Calculated properties

Sc2FeIn(110) slab in P4/mmm, slab thickness = 6.7 Å by PBEsol+SOC → net magnetization 0.31 Bohr magnetons per atom
Cu2HgSnSe2S2 in Fmm2 by r2SCAN → energy of mixing ΔE_mix (reference states: Cu2HgSnSe4 and Cu2HgSnS4, both in space group I-42m) 5.878 meV atom⁻¹
Au4In2Sb in R-3m, (0001) surface, 13.2 Å film by r2SCAN → avg. NN distance r_NN 2.793 Å, slab thickness between the outermost nuclei 10.80 Å, minimum interatomic distance 2.751 Å
BaSrZrTiO6 in F-43m by PBEsol → static dielectric constant κ 170.1
Pd2Cu7 in P-31m, (0001) surface, 12.5 Å film by SevenNet-0 (machine-learned potential) → surface energy 1.42 J m⁻²
Sr2Au3CuGa4 in C222 by AM05 → near-Fermi-level density of states (DOS, window half-width ≈ 0.4 eV) 0.456 states/eV per atom
alpha-molybdenum diboride(11-20) slab in P6/mmm, slab thickness = 7.5 Å by r2SCAN+rVV10 → WF 5.32 eV
Ge7Si7C2 in Cm, neutral H_{i} center, 32-atom simulation cell by HSE06 → computed energy separation between the highest filled and lowest empty states 0.000 eV
LaRuIn4(001) slab in Pmma, slab thickness = 14.8 Å by r2SCAN → avg. NN distance r_NN 2.830 Å, slab thickness between the outermost nuclei 12.78 Å, minimum interatomic distance 2.615 Å
HfTiGaC in P-3m1, Ge_{C} center (next to 6 Ti), on 1 of 8 sublattice sites by MS1 (remark: doubtful: it includes the strain energy of another functional's geometry) → substitutional energy 2.80 eV
Ti4IrRh in P4/mmm by r2SCAN+SOC → E_form -0.73 eV atom⁻¹
Co3NiSiGe in Pmn2_1 by r2SCAN (remark: doubtful) → E_form -0.23 eV atom⁻¹
Y3PtZn3Si2 in P-62m by PET-OMAD-S (machine-learned potential) (remark: without LO-TO splitting) → highest phonon wavenumber at q = 0 (without LO–TO splitting) 306 cm⁻¹
Sr5Al5Sn in P-6m2, neutral Al vacancy (6-fold site), 44-atom cell by r2SCAN+SOC → near-Fermi-level density of states (DOS, window half-width ≈ 0.4 eV) 0.329 states/eV per atom
LaAu2ZnAl(100) slab in I-4m2, slab thickness = 6.3 Å by r2SCAN+SOC → near-Fermi-level density of states (DOS, window half-width ≈ 0.2 eV) 0.646 states/eV per atom
RbBe4P3 in C2/m by PBEsol → a-axis length 6.333 Å, unit-cell edge length b 3.658 Å, lattice parameter c 11.19 Å, mass per unit volume 2.797 g/cm3, avg. NN distance r_NN 2.280 Å, mean interatomic distance between phosphorus and its 4 nearest neighbouring atoms 2.199 Å